According to r2SCAN on r2SCAN+rVV10 geometries, a surface O atom (bonded to H and Si, and to Sn of the adsorbate; donating an H bond to O; level with the adsorbate-free surface's top heavy atom) beside the adsorbed product of the step Sn-O-H* + HfCl4 → Sn-O-HfCl3* + HCl (earlier: SnCl4 binds at O-H and loses Cl as HCl, then H2O replaces the grafted group's Cl with OH, releasing HCl (three times)) on α-cristobalite SiO2(101) with 4.9 single silanols per nm² (coverage 0.61 per nm²) (remark: the product may have lower forms) has an atoms-in-molecules (AIM) charge on O in the ground state of -1.47 e and a q_Bader(O) with the core hole (hole charge included) of -0.92 e.

According to r2SCAN on r2SCAN+rVV10 geometries, an O atom (bonded to H and C, and to 2 Mo of the surface) of intact adsorbed hexafluoroacetylacetone (enol) on Mo(110) slab with a p(2×1) array of O adatoms in threefold-coordinated hollows (½ monolayer) (coverage 0.89 × 10¹⁴ cm⁻²) (remark: at best metastable, as a reacted form is lower) has an atoms-in-molecules (AIM) charge on O in the ground state of -1.24 e, a q_Bader(O) with the core hole (hole charge included) of -0.81 e and a Bader electrons gained by the adsorbate upon core-hole creation (overestimates the charge transfer) of 0.52.

At the r2SCAN on r2SCAN+rVV10 geometries level, a surface O atom (bonded to Ga, Zn and In, and to Mo of the adsorbate; 1.9 Å below the adsorbate-free surface's top heavy atom) beside intact adsorbed MoO2Cl2 on bare amorphous InGaZnO4 (coverage 0.86 per nm²) (remark: one small patch, and a learned potential made the glass; partly dissociated, with a bond stretched by over 18%; at best metastable, as a reacted form is lower) shows an atoms-in-molecules (AIM) charge on O in the ground state of -1.31 e and a q_Bader(O) with the core hole (hole charge included) of -0.82 e.

At the r2SCAN on r2SCAN+rVV10 geometries level, a surface O atom (bonded to 3 Al; accepting an H bond from O; 2.9 Å below the adsorbate-free surface's top heavy atom) beside intact adsorbed AlMe3 on OH-terminated amorphous Al2O3 (7.2 OH nm⁻²) (coverage 0.90 × 10¹⁴ cm⁻²) (remark: one small patch, and a learned potential made the glass; the surface is metastable, as it has a lower form; at best metastable, as a reacted form is lower; a bond of the surface opens) shows an atoms-in-molecules (AIM) charge on O in the ground state of -1.63 e and a q_Bader(O) with the core hole (hole charge included) of -0.94 e.

According to r2SCAN meta-GGA, an interstitial H atom paired with O-site N in monoclinic HfO2 (No. 14) (charge +2, on the O site with 3 Hf at 2.04 to 2.14 Å, atom: O with 1 N at 1.49 Å and 3 Hf at 2.21 to 2.26 Å, 1.5 Å from the defect) has a QTAIM atomic charge of O in the ground state of -0.91 e and a Bader charge difference Δq of O (defective minus pristine crystal) of 0.38 e.

At the r2SCAN on r2SCAN+rVV10 geometries level, an O atom (bonded to H and C, and to Ta of the surface; donating an H bond to O) of intact adsorbed hexafluoroacetylacetone (enol) on bare cubic TaN(100), distorted (coverage 0.65 per nm²) (remark: the thin slab distorts; the surface is metastable, as it has a lower form) shows an atoms-in-molecules (AIM) charge on O in the ground state of -1.18 e, a q_Bader(O) with the core hole (hole charge included) of -0.77 e and a Bader electrons gained by the adsorbate upon core-hole creation (overestimates the charge transfer) of 0.54.

According to r2SCAN on r2SCAN+rVV10 geometries, an O atom (in ClMoO; bonded to Mo, and to Ru of the surface) of reacted MoOCl4 (split into ClMoO (on Ru) and 3 × Cl (on Ru)) on clean Ru(0001) surface (coverage 0.99 × 10¹⁴ cm⁻²) (remark: other products may be lower) has an atoms-in-molecules (AIM) charge on O in the ground state of -0.90 e, a q_Bader(O) with the core hole (hole charge included) of -0.66 e and a Bader electrons gained by the adsorbate upon core-hole creation (overestimates the charge transfer) of 0.90.

According to r2SCAN meta-GGA, a pair of O atoms occupying interstitial sites in tetragonal CuAl2 intermetallic (No. 140) (θ structure, 96-site supercell, solute spacing 4.83 Å, coordination shells sharing no host atom, 4 Al around each O) (remark: leaves out electrons at density maxima between the atoms) has an O Bader charge of -1.83 e.

At the r2SCAN on r2SCAN+rVV10 geometries level, an O atom (bonded to C, and to Cu of the surface; one of 2 alike) of intact adsorbed W(CO)6 on clean Cu(111) surface (coverage 1.14 × 10¹⁴ cm⁻²) (remark: at best metastable, as a reacted form is lower) shows an atoms-in-molecules (AIM) charge on O in the ground state of -1.16 e, a q_Bader(O) with the core hole (hole charge included) of -0.77 e and a Bader electrons gained by the adsorbate upon core-hole creation (overestimates the charge transfer) of 0.93.

At the r2SCAN on r2SCAN+rVV10 geometries level, an O atom (bonded to C, and to Si of the surface; O-C 1.31 Å, O-surface Si 1.83 Å) of intact adsorbed Cr(CO)6 on unpassivated silicon (100) in the p(2×2) tilted-dimer structure (coverage 0.85 × 10¹⁴ cm⁻²) shows an atoms-in-molecules (AIM) charge on O in the ground state of -1.31 e.

At the r2SCAN on r2SCAN+rVV10 geometries level, a surface O atom (bonded to H and 2 Zr; 0.1 Å above the adsorbate-free surface's top heavy atom) beside reacted HCOOH (split into CHO2 (on Zr) and H (on O)) on bare monoclinic ZrO2(-111) (coverage 0.75 per nm²) (remark: other products may be lower) shows an atoms-in-molecules (AIM) charge on O in the ground state of -1.31 e and a q_Bader(O) with the core hole (hole charge included) of -0.82 e.

At the r2SCAN on r2SCAN+rVV10 geometries level, an O atom (in OH; bonded to H, and to 2 Ir of the surface; donating an H bond to O) of reacted H2O2 (split into 2 × OH (on Ir)) on Ir(111), with a quarter layer of O in fcc hollows (2×2) (coverage 0.98 per nm²) (remark: other products may be lower) shows an atoms-in-molecules (AIM) charge on O in the ground state of -0.98 e, a q_Bader(O) with the core hole (hole charge included) of -0.73 e and a Bader electrons gained by the adsorbate upon core-hole creation (overestimates the charge transfer) of 0.70.

At the r2SCAN meta-GGA level, interstitial O paired with interstitial O in bixbyite In2O3 (No. 206) (charge state 0) shows a QTAIM charge of a single O atom 4.1 Å away from the defect centre of -1.28 e.

According to r2SCAN meta-GGA, Y-site Sb in cubic Y2O3 (No. 206) (charge -2, on the Y site with 6 O at 2.25 to 2.33 Å, atom: O with 3 Y at 2.12 to 2.22 Å, 3.4 Å from the defect) has a QTAIM atomic charge of O in the ground state of -1.42 e and a Bader charge difference Δq of O (defective minus pristine crystal) of 0.05 e.

At the r2SCAN on r2SCAN+rVV10 geometries level, a surface O atom (bonded to 2 Zn, and to In of the adsorbate; 0.2 Å above the adsorbate-free surface's top heavy atom) beside the adsorbed product of the step O-InMe2* + H2O → O-InMe(OH)* + CH4 (earlier: InMe3 binds at O-H and loses Me as CH4) on ZnO(0001) (wurtzite, hydroxylated, 5.6 bridging OH/nm²) (coverage 0.92 × 10¹⁴ cm⁻²) (remark: the slab has an unscreened polarization field; the product may have lower forms) shows an atoms-in-molecules (AIM) charge on O in the ground state of -1.26 e and a q_Bader(O) with the core hole (hole charge included) of -0.79 e.

According to r2SCAN meta-GGA, O-site N paired with Ge-site As in rutile GeO2 (charge state 0) has a QTAIM charge of a single O atom 2.0 Å away from the defect centre of -1.24 e, a mean Bader charge on 2 O atoms at 2.1 Å from the defect centre of -1.25 e, a QTAIM charge of a single Ge atom 2.2 Å away from the defect centre of 2.51 e, a QTAIM charge of a single O atom 2.2 Å away from the defect centre of -1.24 e, a QTAIM charge of a single Ge atom 2.5 Å away from the defect centre of 2.53 e and a QTAIM charge of a single O atom 2.8 Å away from the defect centre of -1.22 e.

At the r2SCAN meta-GGA level, an O atom (bonded to 2 Hf at 2.13 to 2.62 Å and 3 Ti at 2.17 to 2.19 Å; 1.3 Å outside the electrode's outer plane that the polarization points away from) in a stack of orthorhombic Hf0.5Zr0.5O2 between TiN(111) electrodes (remark: one small model of the interface; the stack's own moments are left out) shows an oxygen net charge from Bader partitioning of the ground-state density of -1.47 e.

At the r2SCAN on r2SCAN+rVV10 geometries level, a surface O atom (bonded to 2 Ti, and to Hf of the adsorbate; 0.9 Å below the adsorbate-free surface's top heavy atom) beside reacted Hf(NMe2)4 (turned into C8H25HfN4 (with H from the slab, on O and Ti)) on hydroxylated (001) surface of anatase TiO2 with 4.7 terminal OH groups per nm² (coverage 0.78 × 10¹⁴ cm⁻²) (remark: the real surface's full reconstruction is left out; other products may be lower) shows an atoms-in-molecules (AIM) charge on O in the ground state of -1.19 e and a q_Bader(O) with the core hole (hole charge included) of -0.75 e.

According to r2SCAN meta-GGA, an O atom (bonded to 2 Hf at 2.04 to 2.25 Å and 2 Ru at 2.17 to 2.21 Å; 1.7 Å into the amorphous HfO2 from the electrode's outer plane) in a stack of amorphous HfO2 film between (0001)-oriented ruthenium electrodes (remark: one small model of the interface; the stack has a lower, rebuilt form) has an oxygen net charge from Bader partitioning of the ground-state density of -1.22 e and an increase in electron population on the core-hole atom from states within about 1 eV of the Fermi energy of -0.03.

According to r2SCAN on r2SCAN+rVV10 geometries, a surface O atom (bonded to 4 La; 1.0 Å below the adsorbate-free surface's top heavy atom) beside the adsorbed product of the step SiMe3(NMe2) → SiMe3* + NMe2* on bare hexagonal La2O3(0001) (coverage 0.83 per nm²) (remark: the product may have lower forms; a little less sure, as it converged slowly) has a q_Bader(O) with the core hole (hole charge included) of -0.84 e.

According to r2SCAN meta-GGA, a vacancy on the Ga sublattice paired with As-site O in GaAs (gallium arsenide) (charge -2, atom: O with 3 Ga at 2.00 Å, part of the defect) has a QTAIM atomic charge of O in the ground state of -1.16 e.

According to r2SCAN meta-GGA, O migration by the interstitial mechanism in RhSi (Pnma) (at the highest saddle for diffusion along [010], O next to 2 Si) has an O Bader charge of -1.59 e and a V_Bader(O) of 9.8 Å3.

At the r2SCAN meta-GGA level, C on O's site next to a vacancy of O in HfZrO4 (Pc) (polar orthorhombic phase, Hf and Zr in alternate (001) planes, charge +2, on the O site with 2 Hf at 2.04 to 2.14 Å and 1 Zr at 2.17 Å and the O site with 2 Zr at 2.03 to 2.16 Å and 1 Hf at 2.13 Å) shows a QTAIM charge of a single O atom 3.2 Å away from the defect centre of -1.35 e, a mean Bader charge on 2 O atoms at 3.3 Å from the defect centre of -1.35 e, a QTAIM charge of a single O atom 3.4 Å away from the defect centre of -1.33 e, a QTAIM charge of a single Zr atom 3.6 Å away from the defect centre of 2.64 e, a QTAIM charge of a single O atom 3.6 Å away from the defect centre of -1.33 e and a QTAIM charge of a single Zr atom 3.8 Å away from the defect centre of 2.63 e.

According to r2SCAN meta-GGA, Ga-site Si in β-Ga2O3 (No. 12) (charge +1, on the Ga site with 4 O at 1.84 to 1.87 Å, atom: O with 1 Si at 1.65 Å and 2 Ga at 1.89 to 2.07 Å, 1.7 Å from the defect) has a QTAIM atomic charge of O in the ground state of -1.48 e and a Bader charge difference Δq of O (defective minus pristine crystal) of -0.18 e.

According to r2SCAN on r2SCAN+rVV10 geometries, an O atom (in O2; bonded to O, and to Ge of the surface) of reacted O3 (split into O (on Si) and O2 (on Ge and Si)) on Si0.5Ge0.5(100)-(2×1):H with one H per dimer atom (coverage 0.82 × 10¹⁴ cm⁻²) (remark: one random arrangement of the alloy; other products may be lower; less sure, as electrons probably drifted into a level that the hole pulls down) has a q_Bader(O) with the core hole (hole charge included) of -0.34 e and a Bader electrons gained by the adsorbate upon core-hole creation (overestimates the charge transfer) of 0.49.

According to r2SCAN meta-GGA, an O atom (bonded to 3 Hf at 2.03 to 2.15 Å; 3.9 Å into the monoclinic HfO2(010) from the electrode's outer plane) in a stack of monoclinic HfO2(010) between Mo(110) electrodes with 5.6 more O per nm² (remark: one small model of the interface) has an oxygen net charge from Bader partitioning of the ground-state density of -1.33 e and an increase in electron population on the core-hole atom from states within about 1 eV of the Fermi energy of 0.00.

According to r2SCAN meta-GGA, a silicon–oxygen divacancy in zircon-type HfSiO4 (charge state -2) has a QTAIM charge of a single O atom 2.0 Å away from the defect centre of -1.17 e, a mean Bader charge on 2 O atoms at 2.2 Å from the defect centre of -1.19 e, a QTAIM charge of a single Hf atom 2.6 Å away from the defect centre of 2.67 e, a mean Bader charge on 5 O atoms at 3.0 Å from the defect centre of -1.48 e, a QTAIM charge of a single Hf atom 3.0 Å away from the defect centre of 2.69 e and a QTAIM charge of a single Hf atom 3.2 Å away from the defect centre of 2.69 e.

At the r2SCAN meta-GGA level, an O atom (bonded to 2 Al at 1.75 to 1.81 Å and 2 Mo at 2.26 to 2.46 Å; 1.9 Å into the amorphous Al2O3 from the electrode's outer plane) in a stack of amorphous Al2O3 film between (110)-oriented molybdenum electrodes (remark: one small model of the interface; the stack has a lower, rebuilt form) shows an oxygen net charge from Bader partitioning of the ground-state density of -1.65 e and an increase in electron population on the core-hole atom from states within about 1 eV of the Fermi energy of -0.02.

At the r2SCAN on r2SCAN+rVV10 geometries level, an O atom (in C5MoO5; bonded to C; one of 3 alike) of the adsorbed product of the step Mo(CO)6 → Mo(CO)5* + CO* on clean W(110) surface (coverage 0.88 × 10¹⁴ cm⁻²) (remark: the product may have lower forms; a charge-transfer final state, so the main line may lie higher) shows a q_Bader(O) with the core hole (hole charge included) of -0.72 e and a Bader electrons gained by the adsorbate upon core-hole creation (overestimates the charge transfer) of 0.93.

At the r2SCAN meta-GGA level, an interstitial O atom paired with interstitial C in 4H-SiC (4H polytype, charge +2, on the C site with 4 Si at 1.88 to 1.90 Å, atom: O with 1 C at 1.47 Å and 2 Si at 1.67 to 1.73 Å, part of the defect) shows a QTAIM atomic charge of O in the ground state of -1.49 e.